Computed values

With r2SCAN+rVV10, we obtain for the etch step *RhBr2 + *Br → RhBr3(g) (the Rh is an adatom, and takes Br from the terrace) on Rh(111) with 1.0 Br/nm² on the terrace (0.99 nm² slab cell) (remark: not checked against measurements; a higher saddle may lie on the way; r2SCAN+rVV10's magnetism here may be an artefact; the product is barely a minimum) an energy barrier of the back reaction from the adsorbed products of 0.02 eV.
With RPBE//r2SCAN+rVV10, we obtain for the etch step PF3(g) → F (on 2 Zn) + PF2 (on 1 O and 1 Zn) (PF3 breaking its P-F bond) on wurtzite-phase ZnO (10-10) surface without adsorbates (A<sub>cell</sub> = 1.34 nm²) (remark: not checked against measurements; the path starts from an adduct; the saddle covers only a later part of the step; the saddle covers only part of the step) an E<sub>a</sub> (reverse) of 0.05 eV.
Calculations on regular O site near the interface between amorphous InGaZn<sub>4</sub>O<sub>7</sub> and amorphous HfO<sub>2</sub> on top of it (2.0 Å into the amorphous InGaZn4O7 from interface 2, total charge +1, reaction: O-H → H on another O, sought towards the channel's middle) with DFT-r2SCAN (remark: one path at one site in one model; not checked against measurements) yield an E<sub>TS</sub> − E<sub>FS</sub> of 1.19 eV.
With DFT-HSE06, we obtain for a near-interface Si dangling-bond defect backed by one Si and two O in SiO<sub>2</sub> on Si(001) (model 2) (0.9 Å into the amorphous SiO2 from interface 1, total charge -1, reaction: Si-H + H in a bond of the channel → bare Si + H2) (remark: one path at one site in one model; the bonds that change differ from those named; an end point may not be fully relaxed; more than one step, with one saddle converged; the path dips below its end; this method missed its lab check) an E<sub>TS</sub> − E<sub>FS</sub> of 0.35 eV.
With HSE06-D3(BJ)//r2SCAN+rVV10 with a ωB97M-V cluster correction, we obtain for the etch step (*Ge)(*Si)SiCl2 + HCl(g) → (*Si)SiCl3 + *GeH (HCl breaking the Si-Ge back bond; once the site has reacted with 1 HCl) on Si0.5Ge0.5(100)-(2×1), with one Cl on each dimer atom (1.22 nm² cell) (remark: r2SCAN+rVV10 missed its lab check on barriers; includes the strain of a crowded layer; one random arrangement of the alloy; other bonds change too) an E<sub>b</sub>,rev of 1.09 eV.
With RPBE//r2SCAN+rVV10, we obtain for the etch step *Al + *OH + HF(g) → *Al-F + H2O(g) (HF turning OH into H2O; once the site has reacted with 1 HF) on pristine α-Al<sub>2</sub>O<sub>3</sub>(0001) (1.37 nm² slab cell) (remark: not checked against measurements; a barrierless path may exist; a higher saddle may lie on the way; a lower path may exist; a surface atom is also pulled from its site; the saddle covers only a later part of the step; the saddle covers only part of the step) an energy barrier of the back reaction from the adsorbed products of 0.97 eV.
Calculations on Si dangling bond with two Si and one O back bonds near the Si(001)/HfO<sub>2</sub> interface (0.4 Å into the Si from interface 1, the upper (001) face of Si against HfO2, total charge 0, reaction: Si• + HF → Si-F + H) with LC-ωPBE (remark: one path at one site in one model; the released atom ends up bonded, not free; an end point may not be fully relaxed; more than one step, with one saddle converged; not checked against measurements) yield an E<sub>TS</sub> − E<sub>FS</sub> of 1.23 eV.
Calculations on the etch step (*O)SiF3 + HF(g) + H2O(g) → *OH + H2O(g) + SiF4(g) (HF breaking the last Si-O back bond, with H2O as the proton's relay; once the site has reacted with 2 HF) on SiO<sub>2</sub>(101) (α-cristobalite, 4.9 F/nm²) (A<sub>cell</sub> = 1.63 nm²) with HSE06-D3(BJ)//r2SCAN+rVV10 with a CCSD(T) cluster correction (remark: r2SCAN+rVV10 missed its lab check on barriers; a higher saddle may lie on the way; the saddle covers only a later part of the step; the saddle covers only part of the step) yield an energy barrier for the back reaction from the adsorbed product complex of 0.88 eV.